First-principles data

| crystal | symmetry | system | functional | result |
|---|---|---|---|---|
| NbS₂ | P3̄m1, no. 164 | free-standing 2D crystal, 4 layers | PBE+D3(BJ) | mean distance to the nearest neighbour 2.468 Å; height between the outermost atoms 20.34 Å; mean spacing of the layers 5.741 Å |
| ordered Ge₀.₅Si₀.₅O₂ | P4̄2₁m, no. 113 | (100) facet, 6.5 Å film | PBEsol | mean distance to the nearest neighbour 1.765 Å; distance between the film's outermost nuclei 6.216 Å; shortest distance between two atoms 1.707 Å |
| alpha-quartz SiO₂ | P3₁21, no. 152 | (0001) facet, 5.5 Å film | PBE | mean distance to the nearest neighbour 1.579 Å; distance between the film's outermost nuclei 4.657 Å; shortest distance between two atoms 1.524 Å |
| ordered Sn₀.₅Si₀.₂₅Ge₀.₂₅SeS | - | free-standing 2D crystal | PBE | mean distance to the nearest neighbour 2.469 Å; height between the outermost atoms 3.083 Å; lattice constant a 7.293 Å; lattice constant b 12.57 Å; mean distance from Se to its 3 nearest neighbours 2.608 Å; mean distance from S to its 3 nearest neighbours 2.527 Å |
| GaCo | - | slab model of the (110) surface, about 12 Å thick, with Al for the outermost Ga | PBE | mean distance to the nearest neighbour 2.454 Å; height between the outermost atoms 10.40 Å; distance from a replaced site to the nearest atom of the rest of the film 2.506 Å |
| WMoN | P2/m | (110) surface, 4.9 Å film | PBE | mean distance to the nearest neighbour 2.004 Å; distance between the film's outermost nuclei 3.689 Å; shortest distance between two atoms 1.971 Å |
| Nb₂VN₃ | Pmn2₁, no. 31 | (100) facet, 4.4 Å film | PBE | mean distance to the nearest neighbour 2.046 Å; distance between the film's outermost nuclei 2.821 Å; shortest distance between two atoms 1.963 Å |
| TiW₃Al₂C₂ | P3m1, no. 156 | (112̄0) facet, 6.0 Å film | PBEsol | mean distance to the nearest neighbour 2.197 Å; distance between the film's outermost nuclei 4.869 Å; shortest distance between two atoms 2.002 Å |
| ordered ZnS₀.₄Se₀.₄Te₀.₂ | I4̄m2, no. 119 | (100) facet, 8.1 Å film | PBE | mean distance to the nearest neighbour 2.394 Å; distance between the film's outermost nuclei 6.885 Å; shortest distance between two atoms 2.300 Å |
| ordered MgSn₀.₅Si₀.₅N₂ | I4̄, no. 82 | (100) facet, 4.7 Å film | PBE | mean distance to the nearest neighbour 1.904 Å; distance between the film's outermost nuclei 2.545 Å; shortest distance between two atoms 1.751 Å |
| InGa₅As₆ | Cm, no. 8 | (010) facet, 18.6 Å film | PBE | mean distance to the nearest neighbour 2.501 Å; distance between the film's outermost nuclei 17.33 Å; shortest distance between two atoms 2.463 Å |
| ordered Ga₀.₇₅Al₀.₂₅As | P3m1, no. 156 | (112̄0) facet, 4.0 Å film | r2SCAN | mean distance to the nearest neighbour 2.389 Å; distance between the film's outermost nuclei 2.428 Å; shortest distance between two atoms 2.385 Å |